When intergranular diffusion of Ga along the Σ9 (221)[1-10] symmetric tilt boundary in fcc Au is calculated with DFT-r2SCAN (remark: this method missed its lab check), the migration barrier of the Ga_Au–V_Au complex in the [1-10] direction is 0.25 eV, the migration barrier of the Ga_Au–V_Au complex in the [11-4] direction is 0.42 eV, the Em(Ga_i) along [1-10], interstitial or interstitialcy is 0.37 eV and the Em(Ga_i) along [11-4], interstitial or interstitialcy is 0.92 eV.